Calculated properties

According to ωB97M-V//r2SCAN+rVV10 with a CCSD(T) cluster correction, the etch step (*O)2SiF2 + HCl(g) + H2O(g) → (*O)SiClF2 + *OH + H2O(g) (HCl breaking the Si-O back bond, with H2O as the proton's relay; once the site has reacted with 1 HF) on a-SiO2 surface, OH coverage 4.1 nm⁻² (initial Si site coordination: 2 F at 1.57/1.58 Å + 2 O at 1.59/1.61 Å, A_cell = 1.45 nm²) (remark: not checked against measurements; one patch of a glass that a learned potential made; one site of one small amorphous model; the surface is metastable, as it has a lower form) has an E_coads of both molecules before reaction (negative if bound) of -0.97 eV, an overall reaction energy, separated reactants to separated products of 0.09 eV, a ΔE from separated reactants to adsorbed products, prior to desorption of -0.38 eV and a desorption energy of the product molecule of 0.47 eV.
At the r2SCAN+rVV10 level, the etch step (*Si)3SiF + HF(g) + H2O(g) → (*Si)2SiF2 + *SiH + H2O(g) (HF breaking the Si-Si back bond, with H2O as the proton's relay) on Si(111) with one H on each top Si atom (1.15 nm^2 surface supercell) (remark: not checked against measurements) shows an E_coads of both molecules before reaction (negative if bound) of -0.81 eV.